Simulation summary

Q: What does r2SCAN+rVV10 with HSE06 band edges give for a film of cubic PbTe(100) on tetragonal CdZnTe<sub>2</sub>(100) [zincblende (110)]?
A: The valence offset (film less substrate) is 0.130 eV and the conduction offset (film less substrate) is -1.01 eV.

Task: estimate the r2SCAN+rVV10 with HSE06 band edges result for P42/mnm MgF2(110) on C2/c Nb2O5(100).
Answer: valence offset (film less substrate) -2.08 eV and conduction offset (film less substrate) 3.45 eV

Task: estimate the r2SCAN+rVV10 with HSE06 band edges result for Cmc21 BaMgF4(010) on P63/mmc LaSeF(10-12).
Answer: valence offset (film less substrate) -4.45 eV and conduction offset (film less substrate) 2.56 eV

Q: What does r2SCAN+rVV10 with HSE06 band edges give for a film of orthorhombic Sr<sub>2</sub>In<sub>2</sub>O<sub>5</sub>(100) on monoclinic Ga<sub>2</sub>O<sub>3</sub>(100)?
A: The valence offset (film less substrate) is 2.65 eV and the conduction offset (film less substrate) is 0.778 eV.

Task: estimate the r2SCAN+rVV10 with HSE06 band edges result for P63/mmc MnTe(0001) on F-43m AlAs(111)A.
Answer: valence offset (film less substrate) 1.51 eV and conduction offset (film less substrate) 0.596 eV

Q: What does r2SCAN+rVV10 with HSE06 band edges give for a film of spinel MgSc<sub>2</sub>S<sub>4</sub>(100) on orthorhombic InPO<sub>4</sub>(011)?
A: The valence offset (film less substrate) is 1.87 eV and the conduction offset (film less substrate) is -0.0517 eV.

Q: What does r2SCAN+rVV10 with HSE06 band edges give for a film of 4H SiC(11-20) on cubic SrO(100)?
A: The valence offset (film less substrate) is 3.72 eV and the conduction offset (film less substrate) is 2.09 eV.

Task: estimate the r2SCAN+rVV10 with HSE06 band edges result for Pnma LaCrO3(100) on Cmce BaSiN2(010).
Answer: valence offset (film less substrate) -2.36 eV and conduction offset (film less substrate) -2.09 eV

Task: estimate the r2SCAN+rVV10 with HSE06 band edges result for Pnma GeS(001) on F-43m TiCoSb(110).
Answer: valence offset (film less substrate) 0.151 eV and conduction offset (film less substrate) 0.440 eV

Task: estimate the r2SCAN+rVV10 with HSE06 band edges result for a film of L-Mg<sub>2</sub>NF(001) on cubic Ge(100), lattice match 4.
Answer: valence offset (film less substrate) -2.01 eV and conduction offset (film less substrate) 0.991 eV

Task: estimate the r2SCAN+rVV10 with HSE06 band edges result for a film of monoclinic HfS<sub>3</sub>(001) on cubic Ge(111).
Answer: valence offset (film less substrate) -0.887 eV and conduction offset (film less substrate) 0.379 eV

Task: estimate the r2SCAN+rVV10 with HSE06 band edges result for a film of cubic AgBr(100) on cubic BaSe(100).
Answer: valence offset (film less substrate) 0.561 eV and conduction offset (film less substrate) -0.163 eV

Q: What does r2SCAN+rVV10 with HSE06 band edges give for a film of cubic RbCaF<sub>3</sub>(100) on tetragonal GeO<sub>2</sub>(100)?
A: The valence offset (film less substrate) is -0.830 eV and the conduction offset (film less substrate) is 4.14 eV.

Q: What does r2SCAN+rVV10 with HSE06 band edges give for a film of trigonal Li<sub>2</sub>CeP<sub>2</sub>(0001) on rhombohedral RbYS<sub>2</sub>(0001)?
A: The valence offset (film less substrate) is -0.469 eV and the conduction offset (film less substrate) is -2.25 eV.

Task: estimate the r2SCAN+rVV10 with HSE06 band edges result for a film of cubic SrTiO<sub>3</sub>(110) on fluorite CaF<sub>2</sub>(110).
Answer: valence offset (film less substrate) 3.13 eV and conduction offset (film less substrate) -3.03 eV

Task: estimate the r2SCAN+rVV10 with HSE06 band edges result for R-3m BaGeF6(01-12) on P3121 GaAsO4(01-12).
Answer: valence offset (film less substrate) -1.55 eV and conduction offset (film less substrate) 1.70 eV

Q: What does r2SCAN+rVV10 with HSE06 band edges give for a film of hexagonal BN(0001) on rhombohedral Cs<sub>2</sub>O(0001)?
A: The valence offset (film less substrate) is -3.84 eV and the conduction offset (film less substrate) is -0.595 eV.

Task: estimate the r2SCAN+rVV10 with HSE06 band edges result for P3221 SiO2(10-10) on P4/mmm Ca3BN3(110).
Answer: valence offset (film less substrate) -4.96 eV and conduction offset (film less substrate) 1.61 eV

Q: What does r2SCAN+rVV10 with HSE06 band edges give for a film of tetragonal AlGaAs<sub>2</sub>(112) [zincblende (110)] on cubic Ge(110), lattice match 2?
A: The valence offset (film less substrate) is -0.926 eV and the conduction offset (film less substrate) is 0.153 eV.

Q: What does r2SCAN+rVV10 with HSE06 band edges give for R-3m KLaTe2(10-14) on Fm-3m MgO(100)?
A: The valence offset (film less substrate) is 2.22 eV and the conduction offset (film less substrate) is -2.52 eV.

Task: estimate the r2SCAN+rVV10 with HSE06 band edges result for a film of monoclinic LuTaO<sub>4</sub>(010) on cubic Si(111).
Answer: valence offset (film less substrate) -3.74 eV and conduction offset (film less substrate) 0.850 eV

Q: What does r2SCAN+rVV10 with HSE06 band edges give for a film of hexagonal CdSe(10-10) on β-BaB<sub>2</sub>O<sub>4</sub>(11-20)?
A: The valence offset (film less substrate) is 2.59 eV and the conduction offset (film less substrate) is -2.67 eV.

Q: What does r2SCAN+rVV10 with HSE06 band edges give for a film of monoclinic Te<sub>2</sub>O<sub>5</sub>(001) on orthorhombic Te<sub>2</sub>SO<sub>7</sub>(110)?
A: The valence offset (film less substrate) is -0.466 eV and the conduction offset (film less substrate) is -1.96 eV.

Task: estimate the r2SCAN+rVV10 with HSE06 band edges result for Pnma GdScO3(001) on I-42d CuInSe2(110) (remark: 4f levels left out).
Answer: valence offset (film less substrate) -1.91 eV and conduction offset (film less substrate) 3.63 eV

Task: estimate the r2SCAN+rVV10 with HSE06 band edges result for a film of tetragonal AuI(001) on orthorhombic SrCaGe(100).
Answer: valence offset (film less substrate) -0.0170 eV and conduction offset (film less substrate) 1.23 eV

Q: What does r2SCAN+rVV10 with HSE06 band edges give for Pmn21 Cu2CdSiS4(110) on P42/mnm SnO2(100)?
A: The valence offset (film less substrate) is 2.63 eV and the conduction offset (film less substrate) is 2.13 eV.

Task: estimate the r2SCAN+rVV10 with HSE06 band edges result for a film of cubic Ca<sub>3</sub>SnO(100) on tetragonal NaMgAs(001).
Answer: valence offset (film less substrate) 1.41 eV and conduction offset (film less substrate) -0.105 eV

Task: estimate the r2SCAN+rVV10 with HSE06 band edges result for Fm-3m Ar(111) on C2221 Y3TaO7(110).
Answer: valence offset (film less substrate) -3.69 eV and conduction offset (film less substrate) 1.66 eV

Task: estimate the r2SCAN+rVV10 with HSE06 band edges result for a film of cubic AlP(110) on cubic BaZrO<sub>3</sub>(100).
Answer: valence offset (film less substrate) 1.64 eV and conduction offset (film less substrate) -0.778 eV

Q: What does r2SCAN+rVV10 with HSE06 band edges give for Fdd2 Au2O3(110) on Pnma CsPbBr3(010)?
A: The valence offset (film less substrate) is -2.00 eV and the conduction offset (film less substrate) is -1.16 eV.

Task: estimate the r2SCAN+rVV10 with HSE06 band edges result for a film of trigonal Cs<sub>2</sub>PtC<sub>2</sub>(10-10) on rhombohedral InF<sub>3</sub>(0001), lattice match 2.
Answer: valence offset (film less substrate) 6.27 eV and conduction offset (film less substrate) 1.34 eV

Task: estimate the r2SCAN+rVV10 with HSE06 band edges result for a film of hexagonal InGaO<sub>3</sub>(10-10) on rhombohedral RbTmS<sub>2</sub>(0001) (remark: 4f levels left out).
Answer: valence offset (film less substrate) -2.72 eV and conduction offset (film less substrate) -2.61 eV